DFT results

A W atom (bonded to 5 Cl, and to Co and 2 Si of the surface) of intact adsorbed WCl5 on bare CoSi2(111), ending in a Si-Co-Si trilayer (coverage 0.91 per nm²) was studied in r²SCAN ΔSCF on r²SCAN+rVV10 geometries (remark: not checked against measurements; may be in another magnetic state; at best metastable, as a reacted form is lower; less sure for a transition metal in a compound), where its core-level W 4f7/2 binding-energy shift (relative to W bonded to 6 F in gaseous WF6, after adding the adsorbate-free surface's work function) equals -8.69 eV, its initial-state part of the W 4f7/2 shift (relative to W bonded to 6 F in gaseous WF6, after adding the adsorbate-free surface's work function) equals -3.77 eV and its final-state (screening) part of the W 4f7/2 shift (relative to W bonded to 6 F in gaseous WF6, after adding the adsorbate-free surface's work function) equals -4.92 eV.